RhCo3Ag3Pt [P-4m2]
functional: WC
calculated Eg: 0.00 eV